Crystal & Method & Remark & Step-down rate per path via exchange with a step-edge atom at 25 °C [s⁻¹] & Step-down rate per path via exchange with a step-edge atom at 100 °C [s⁻¹] & Step-down rate per path via exchange with a step-edge atom at 250 °C [s⁻¹] & Step-down rate per path via exchange with a step-edge atom at 400 °C [s⁻¹] \\
\hline
Zr monomer at a close-packed step on Ir(100) & transition-state theory on r2SCAN+rVV10 & this method missed its lab check on barriers; the prefactor is assumed, and may be tenfold off & 6.5e-14 & 9.1e-09 & 0.0066 & 12 \\